orthorhombic C2SiV4 (space group Cmcm, #63) | r²SCAN | density: 5.59 g/cm³ | energy above competing phases: 54 meV/atom | cohesive energy: 6.12 eV/atom | states at Fermi level: 0.53 per eV per atom
trigonal NaAg3Ti2S6 (sodium silver titanium sulfide) (space group P31m, #157) | r2SCAN+rVV10 | density: 4.49 g/cm³ | cohesive energy: 4.19 eV/atom